Calculated properties

AlGa₃N₂P₂(010) surface in Cm, t_film = 5.3 Å by DFT-PBEsol -> E_vac − E_CBM 4.56 eV
AgKO₂(010) surface in P2₁/c, t_film = 7.4 Å by DFT-PBEsol -> E_vac − E_CBM 3.76 eV